DFT results

MgAgAs-type HoPdSb was studied in DFT (r2SCAN), where its energy spacing of the two uppermost valence bands equals 0.00 eV.